{"compound": "β-domeykite (tricopper arsenide)", "space_group": "P63cm, #185", "system": "(10-10) facet", "method": "the study of adsorption in HSE06+D4 (starting from r²SCAN's structures)", "HSE06+D4 adsorption energy of sulfur [eV]": -0.93}
{"compound": "SnZn2GeN4", "space_group": "Pc, #7", "system": "(0 1 0) facet", "method": "the study of adsorption in HSE06+D4 (starting from r²SCAN+rVV10's structures)", "HSE06+D4 adsorption energy of sulfur [eV]": -0.41}
{"compound": "L12 Cu3Al", "space_group": "Pm-3m", "system": "(111) surface", "method": "the study of adsorption in HSE06+D4 (starting from r²SCAN's structures)", "HSE06+D4 adsorption energy of sulfur [eV]": -1.57}
{"compound": "SnAg2BaS4", "space_group": "I222, #23", "system": "(1 0 0) facet", "method": "the study of adsorption in HSE06+D4 (starting from r²SCAN+rVV10's structures)", "HSE06+D4 adsorption energy of sulfur [eV]": 0.50}
{"compound": "Cu11Bi10Sb2S23", "space_group": "Pm, #6", "system": "(0 0 1) facet", "method": "the study of adsorption in HSE06+D4 (starting from r²SCAN's structures)", "HSE06+D4 adsorption energy of sulfur [eV]": -0.43, "E_ads(H) − E_ads(S) (HSE06+D4) [eV]": 0.30}
{"compound": "In3GaN4", "space_group": "Pmn21", "system": "(010) surface", "method": "the study of adsorption in HSE06+D4 (starting from r²SCAN's structures)", "HSE06+D4 adsorption energy of sulfur [eV]": -0.76}
{"compound": "zinc antimony nitride", "space_group": "Cc, #9", "system": "(0 1 0) facet", "method": "the study of adsorption in HSE06+D4 (starting from r²SCAN+rVV10's structures)", "HSE06+D4 adsorption energy of sulfur [eV]": -0.35}